Computed values

HSE06@PBE gives TaNbO$_5$ (Pmm2) a calculated widest gap near the Fermi level of 3.953 eV and a calculated gap between filled and empty levels of 3.953 eV.